DFT results

1. orthorhombic TiGeO₄ (space group Cmmm): rigid-ion Morse (force field) relative total energy (I4̄m2 phase taken as zero) -36.98 meV per atom
2. AlNbO4 (space group I-4m2), started as Imm2: DFT (PBEsol) relative total energy (I4̄m2 phase taken as zero) 0.00 meV per atom
3. orthorhombic intermetallic MoPtNi₂ (space group Pmm2): HSE12s (remark: doubtful: it includes the strain energy of another functional's geometry) relative total energy (I4̄m2 phase taken as zero) 43.57 meV per atom
4. orthorhombic zirconium tin oxide ZrSnO₄ (space group Cmmm): DFT (PBEsol) relative total energy (I4̄m2 phase taken as zero) -35.20 meV per atom